We ran r2SCAN+rVV10 on Ti(SO4)(SeO3) (P-3) and found that its modulus of rigidity is 29 GPa and its Young modulus is 69 GPa.
We ran r2SCAN meta-GGA on O8Ta2Te (P21/c) and found that its modulus of rigidity is 92 GPa and its Young modulus is 222 GPa.
When Na15SrO(CN2)7(OH) (Cm) is calculated with r2SCAN+rVV10, the modulus of rigidity is 24 GPa and the Young modulus is 61 GPa.
When MgAl2SiN4 (Pc) is calculated with r2SCAN+rVV10, the modulus of rigidity is 120 GPa and the Young modulus is 300 GPa.
When Co2MoN3 (Imm2) is calculated with r2SCAN meta-GGA, the modulus of rigidity is 49 GPa and the Young modulus is 133 GPa.
When Sr2MnGeO6 (Fm-3m) is calculated with r2SCAN+rVV10, the modulus of rigidity is 134 GPa and the Young modulus is 329 GPa.
We ran r2SCAN meta-GGA on CaCoSi2 (Pbcm) and found that its modulus of rigidity is 67 GPa and its Young modulus is 166 GPa.
When B2 cobalt aluminide is calculated with r2SCAN meta-GGA, the modulus of rigidity is 137 GPa and the Young modulus is 327 GPa. When it is measured, the Young's modulus is 294 GPa (B2).
We ran DFT (PBEsol) on B12O25Zn8 (P-43m) and found that its modulus of rigidity is 89 GPa and its Young modulus is 224 GPa.
When Hf3Pt3Sb4 (I-43d) is calculated with r2SCAN meta-GGA, the modulus of rigidity is 54 GPa and the Young modulus is 143 GPa.
When GeHf2Si (Pmma) is calculated with r2SCAN meta-GGA, the modulus of rigidity is 85 GPa and the Young modulus is 214 GPa.
When Ni6RuZn (I41/amd) is calculated with r2SCAN meta-GGA, the modulus of rigidity is 99 GPa and the Young modulus is 259 GPa.
We ran r2SCAN meta-GGA on o-B12C2Mg and found that its modulus of rigidity is 227 GPa and its Young modulus is 514 GPa.
We ran r2SCAN meta-GGA on Li4RhH5 (I4/m) and found that its modulus of rigidity is 39 GPa and its Young modulus is 92 GPa.
We ran r2SCAN meta-GGA on BNTi2 (Pmma) and found that its modulus of rigidity is 160 GPa and its Young modulus is 389 GPa.
When K2Sc6Te9 (P-62m) is calculated with r2SCAN+rVV10, the modulus of rigidity is 20 GPa and the Young modulus is 50 GPa.
When MnO2V (R-3m) is calculated with r2SCAN+U, the modulus of rigidity is 73 GPa and the Young modulus is 193 GPa.
We ran r2SCAN+rVV10 on AlNbCl8 (Immm) and found that its modulus of rigidity is 4 GPa and its Young modulus is 11 GPa.
We ran r2SCAN meta-GGA on CsHf6Zr3N12 (C2/m) and found that its modulus of rigidity is 37 GPa and its Young modulus is 97 GPa.
When Au4Cu7IrPt20 (P4/mmm) is calculated with r2SCAN meta-GGA, the modulus of rigidity is 64 GPa and the Young modulus is 175 GPa.
When H3NaO4Si (R-3) is calculated with r2SCAN+rVV10, the modulus of rigidity is 22 GPa and the Young modulus is 58 GPa.
When YbPtInGa (Cmc21) is calculated with r2SCAN meta-GGA, the modulus of rigidity is 34 GPa and the Young modulus is 91 GPa.
We ran r2SCAN meta-GGA on Mn10AlSi9N20 (P1) and found that its modulus of rigidity is 96 GPa and its Young modulus is 247 GPa.
We ran r2SCAN+rVV10 on Ba2H2Te (I4/mmm) and found that its modulus of rigidity is 19 GPa and its Young modulus is 49 GPa.
When GaH2O5V (P-1) is calculated with r2SCAN+rVV10, the modulus of rigidity is 32 GPa and the Young modulus is 81 GPa.
We ran r2SCAN meta-GGA on Zn3BeAlAsS4 (P21) and found that its modulus of rigidity is 41 GPa and its Young modulus is 105 GPa.
When hexagonal gallium telluride (P63/mmc) is calculated with r2SCAN+rVV10, the modulus of rigidity is 17 GPa and the Young modulus is 42 GPa.
When Hf6N9Ra2 (P-1) is calculated with r2SCAN meta-GGA, the modulus of rigidity is 61 GPa and the Young modulus is 159 GPa.
When Bi3La4NiS (R3m) is calculated with r2SCAN+rVV10, the modulus of rigidity is 35 GPa and the Young modulus is 89 GPa.
When Sc2Zr7O2N8 (R-3m) is calculated with r2SCAN meta-GGA, the modulus of rigidity is 118 GPa and the Young modulus is 300 GPa.
When F18Nb3Ni (P-1) is calculated with r2SCAN+rVV10, the modulus of rigidity is 15 GPa and the Young modulus is 37 GPa.
We ran r2SCAN meta-GGA on HgIr2Se4 (Fd-3m) and found that its modulus of rigidity is 36 GPa and its Young modulus is 96 GPa.